crystal & space group & method & result \\
\hline
CaCoF$_5$ & P2$_1$/c & r²SCAN+U & hole mass (along b) 24 m_e; hole mass (at 19° from [101]) 27 m_e; hole mass (along [10−1]) 49 m_e \\
MgNbNi2 & Fm-3m & r2SCAN & interband ε2 (0.5 eV) 64; interband ε2 (0.75 eV) 30; interband ε2 (1 eV) 22; interband ε2 (1.25 eV) 16; interband ε2 (1.5 eV) 18; interband ε2 (2 eV) 26 \\